{"compound": "ordered Mn₂Zr₀.₅Ti₀.₅Se₄", "space_group": "P1̄, #2", "method": "r²SCAN", "mean Zr–neighbor distance (6 nearest neighbors) [Å]": 2.689}
{"compound": "HfZrSn2Se8", "space_group": "P-1", "method": "r²SCAN+D3(BJ)", "mean Zr–neighbor distance (6 nearest neighbors) [Å]": 2.704}
{"compound": "ordered Hf₀.₇₅Zr₀.₂₅N", "space_group": "C2/c, #15", "method": "r²SCAN", "mean Zr–neighbor distance (6 nearest neighbors) [Å]": 2.313}
{"compound": "ordered Zr₂.₅Ti₀.₅O₄", "space_group": "Cmmm, #65", "method": "r²SCAN", "mean Zr–neighbor distance (6 nearest neighbors) [Å]": 2.209}
{"compound": "MoZrTi₂Se₇Te", "space_group": "Pm, #6", "method": "r²SCAN+rVV10", "mean Zr–neighbor distance (6 nearest neighbors) [Å]": 2.681, "mean Mo–neighbor distance (6 nearest neighbors) [Å]": 2.580}
{"compound": "ordered Hf₀.₅Zr₂.₅C₂N", "space_group": "C2/m, #12", "method": "r²SCAN", "mean Zr–neighbor distance (6 nearest neighbors) [Å]": 2.329, "mean Hf–neighbor distance (6 nearest neighbors) [Å]": 2.339}
{"compound": "Cd4ZrTiO8", "space_group": "P2221", "method": "r²SCAN", "mean Zr–neighbor distance (6 nearest neighbors) [Å]": 2.108}
{"compound": "ordered Zr₀.₅Ti₂.₅O₄", "space_group": "Cmmm, #65", "method": "r²SCAN", "mean Zr–neighbor distance (6 nearest neighbors) [Å]": 2.161}